Rh(CH2CHCH2)(CO)/RhAl(110) with mixed Al/Rh termination / rev-vdW-DF2 / shortest interfacial Rh–Al bond, adsorbate Rh to surface Al: 2.40 Å / d_min(Rh_ads-Rh_surf): 2.74 Å / shortest interfacial C–Rh bond, adsorbate C to surface Rh: 2.03 Å / largest Rh-C bond length inside the adsorbate: 2.21 Å / longest C–C bond in the adsorbed species: 1.42 Å / intra-adsorbate C–O bond length: 1.18 Å